According to HSE06 hybrid DFT, germanium and cerium co-doped tetragonal-phase Hf<sub>0.5</sub>Zr<sub>0.5</sub>O<sub>2</sub> (P42/nmc), at 6.25% and 6.25% of cation sites, respectively (zero pressure, one Hf<sub>14</sub>Zr<sub>14</sub>Ge<sub>2</sub>Ce<sub>2</sub>O<sub>64</sub> SQS) (remark: the same calculation in r2SCAN+rVV10 missed its lab check; functionals disagree widely) has a tr(ε^S)/3 (static, relative) of 32.4, a lowest principal clamped static permittivity ε^S of 29.9, an intermediate principal low-frequency dielectric constant at constant strain, ionic plus electronic of 30.2 and a highest principal component of the static clamped-strain permittivity of 37.1.
According to GGA-PBEsol, a (001)-oriented SrTiO<sub>3</sub>/LaScO<sub>3</sub> perovskite superlattice (1+1 cation planes per period, relaxed, P1c1, pseudocubic a ≤ b, single-domain at 0 K, no strain relaxation under field) (remark: the same calculation in r2SCAN+rVV10 missed its lab check; the cell is polar, so this may be a frozen ferroelectric's response; omits the quantum motion that keeps real SrTiO3 non-polar) has a mean static relative permittivity of 45.4, an out-of-plane static dielectric constant of 39.6, a static κ along the a axis of 48.3, an ε<sub>b</sub>(0) of 48.3 and a static permittivity ε<sub>c</sub> of 39.6.